Calculated properties

[PBE0-D3(BJ)//ωB97X-D3(BJ)] gaseous Mo(SiH3O)2Br2 (remark: the singlet is spin-contaminated, so the true gap may be twice this): relative energy of the singlet (triplet taken as zero) = 33.1 kJ mol⁻¹
[RPA@PBEsol//r2SCAN+rVV10] atomic N adsorbed on TiN(111), with a full layer of O in the places of the next N, coverage 1.08 per nm² (remark: not checked against measurements; an idealized termination; a bond of the surface opens): Ead (negative values indicate attraction to the surface) = -1.41 eV
[PBE0-D3(BJ)//ωB97X-D3(BJ)] IrCl + F⁺ + 2e⁻ channel in the electron ionization of gas-phase IrFCl (remark: not checked against measurements): 0 K thermochemical threshold energy = 22.03 eV
[r2SCAN-D4//ωB97X-D3(BJ)] gaseous AlBr, name: aluminium monobromide (remark: this method's mean absolute error is over its lab check's limit): vertical ionization energy = 8.90 eV
[RPBE//rev-vdW-DF2] surface step MoO(OH)F2* + H* → MoOF2* + H2O* on the (110) face of molybdenum (remark: this method puts whole depositions too far uphill): reaction energy with each species adsorbed separately = 0.93 eV
[LAK on r2SCAN geometries] InGaZnO4 in the amorphous phase, O atom (neighbours Ga at 2.04 Å (which has 5 O), In at 2.08 Å (5 O), In at 2.09 Å (5 O), Zn at 2.26 Å (5 O); 2.48 Å from the defect) at interstitial H (charge -1; as H on metal; nearest metals Zn at 1.6 Å, Ga at 1.8 Å, Ga at 2.7 Å, In at 3.1 Å and Ga at 3.3 Å) (remark: such values missed their lab check; a learned potential made the glass; usually not the lowest form at this charge): C_Q (e²qQ/h) of ¹⁷O = 3.56 MHz, EFG asymmetry parameter η = 0.11
[CCSD(T)//ωB97X-D3(BJ)] gas-phase dissociative ionization e⁻ + SiCl2(NCMe) → SiCl2 + MeCN⁺ + 2 e⁻, NCMe: acetonitrile (remark: not checked against measurements): 0 K thermochemical threshold energy = 12.53 eV
[PBEsol ΔSCF on r2SCAN+rVV10 geometries] gaseous 1-ethylcyclopentadiene (EtCpH), C atom (bonded to 2 H and 2 C; C-C 1.50 Å), isolated molecule: C 1s core-electron binding energy (CEBE) relative to vacuum after calibration to a single measured line = 290.73 eV, shift in C 1s core ionisation energy relative to carbon attached to 4 H in CH4 gas = -0.11 eV
[HSE06] free-standing 2H-phase MoSe2 monolayer with one Se atom replaced by CO (remark: the spin is unsure; such sites, shapes and spins missed their lab check): total magnetic moment (spin only) in charge state 0 = 2 μ_B
[r2SCAN+rVV10] clean (110) facet of Cu, reaction Hf(NMe2)4 → C8H23HfN4* + H* (by C-H scission; Hf(NMe2)4 = tetrakis(dimethylamido)hafnium) at a full inhibitor layer of butanethiol (bound by BuSH → C4H9S* + ½ H2; 5.6 per nm²), less one molecule per cell,, 1.08 nm² cell (remark: not checked against measurements; a product has no bond to the surface, and might desorb; the inhibitors move aside, over an unknown barrier): energy of the adsorbed products relative to the separated reactants = 0.84 eV
[r²SCAN] diamond cubic Si [Fd-3m], In on Si's site next to interstitial H, charge 0, C1 but nearly Cs symmetry, atom: the defect's H, with 1 Si and 1 In as neighbours: single-atom spring constant k_max along the stiffest direction with all other atoms clamped = 18.7 eV/Å², second-largest eigenvalue of the single-atom Hessian (all other atoms frozen) = 1.45 eV/Å², self-force constant along the softest principal axis with the rest of the lattice frozen = 0.36 eV/Å², harmonic ZPE(H) − ZPE(D) = 56 meV
[rev-vdW-DF2] surface reaction Ru(acac)3(ads) → Ru(acac)2(ads) + acac(ads) on Ru(0001) at an initial H coverage of 7.5 nm⁻², 1.59 nm² cell, acac: acetylacetonate (remark: this method missed its lab check on clean surfaces' barriers; any barrier to entering the layer is left out; DFT didn't follow the whole path): transition-state energy relative to the gas-phase reactant = -2.51 eV
[scalar-relativistic r2SCAN] an isolated pair of neutral Ti and I atoms, lowest electronic state found, spin-unrestricted: ⟨S²⟩(R = 2 Å) = 3.77, ⟨S²⟩(R = 2.2 Å) = 3.77, ⟨S²⟩(R = 2.4 Å) = 3.77
[r2SCAN+rVV10] Hf0.5Zr0.5O2 in the tetragonal P42/nmc structure with Pb replacing 3.12% of the cations, charge-balanced by vacancies on 1.56% of the O sites, stress-free, one quasi-random Zr16Hf15PbO63 cell: ECN of O = 3.3, average length of bonds to O = 2.143 Å
[B2GP-PLYP-D3(BJ)//ωB97X-D3(BJ)] gas-phase DEA reaction SeBr(NH2) + e⁻ → Se(NH2) + Br⁻ (remark: not checked against measurements): 0 K thermochemical threshold energy = -1.19 eV
[r2SCAN+rVV10] one Al atom on free-standing pristine monolayer 1T-ZrS2, at the transition state for passing through: out-of-plane distance from the centre plane of the sheet = 0.09 Å, Bader charge on the Al atom = 2.21 e, shortest Al-S distance = 2.14 Å, shortest Al-Zr distance = 2.56 Å, deformation energy, E_def, of the 2D sheet = 4.97 eV
[B3LYP-D4/C-PCM] the intermediate in the aqueous oxidation of the Si-Si bond of Si(OSiH3)(SiH3)(OH)-SiH3 (a cluster model of silicon with oxygen) by HO2⁻, 3 further explicit waters, etchant at 1 mol/L, multistep oxidation; at this point: adduct: internuclear distance of the scissile Si–Si bond to the leaving group = 2.359 Å
[r²SCAN] Al [No. 225], in compression along [111], other stresses relaxed: true compressive stress at 0.8% compression = 1.02 GPa, true compressive stress at 2% compression = 2.62 GPa, true compressive stress at 4% compression = 5.48 GPa, true compressive stress at 6% compression = 8.67 GPa, true compressive stress at 8% compression = 12.2 GPa, true compressive stress at 10% compression = 15.3 GPa
[transition-state theory on optB88-vdW//r2SCAN+rVV10] non-crystalline Ta2O5 with 4.7 surface OH groups per square nanometer, reaction Ru(tmm)(CO)3 → Ru(tmm)(CO)2* + CO (Ru(tmm)(CO)3 = tricarbonyl(trimethylenemethane)ruthenium) at a full inhibitor layer of butanethiol (bound by BuSH + OH* → C4H9S* + H2O; 3.1 per nm²), less one molecule per cell,, 1.27 nm² cell, gas at 10 Pa (remark: not checked against measurements; an unconfirmed saddle; one patch of a glass that a learned potential made; the slab has a lower form; with estimated vibrations): log10(k/s⁻¹) from the adsorbed state at 250 °C = -8.1
[rev-vdW-DF2] Rh2Si [No. 62], (102)-oriented surface, outer planes as cut: Rh/Rh/Si/Si at depths of 0.0/0.5/0.7/0.9 Å, axes: 5.5 × 3.9 × 7.4 Å (remark: not checked against measurements): E_vac − EF = 4.95 eV
[binary-encounter-Bethe (BEB) theory on Hartree-Fock orbitals with an ωB97M-V threshold] gaseous Ti(NMe2)(OH), name: (dimethylamido)(hydroxo)titanium (remark: not checked against measurements; Hartree-Fock's electronic state may differ from DFT's): maximum total ionisation cross section by electron impact = 13.5 Å², electron kinetic energy at the ionisation cross-section peak (E_peak) = 78 eV
[DD-PBE0 on r2SCAN geometries] an extra Ru atom in amorphous Hf2Si2O5N2, charge 0, mean over cells' lowest sites (remark: not checked against measurements; a learned potential made the glass): incorporation energy relative to an isolated Ru atom = -2.74 eV
[ωB97M-V//PBE0-D3(BJ)] gas-phase reaction Ba(NMe2)2 → BaH(NMe2) + MeN=CH2 (remark: not checked against measurements): 298 K reaction enthalpy = 166.3 kJ mol⁻¹, ΔG (298 K, 1 bar) = 116 kJ mol⁻¹, ΔG (500 K, 1 bar) = 78 kJ mol⁻¹, ΔG (700 K, 1 bar) = 41 kJ mol⁻¹
[optB86b-vdW] R-type H-MoTe2 homobilayer undergoing interlayer translation from AbA BcB to AbA CaC registry, at +4% biaxial strain, sites lettered from the bottom, anions in capitals (remark: not checked against measurements): lattice parameter fixed to that of the isolated monolayer at the same strain = 3.659 Å, change in the electrostatic potential discontinuity, top-side minus bottom-side vacuum = 151.6 mV, switchable P_2D (half the absolute change in vertical dipole per area) = 0.671 pC/m, C11 component of the monolayer's 2D stiffness tensor = 66.0 N/m, C12 component of the monolayer's 2D stiffness tensor = 16.3 N/m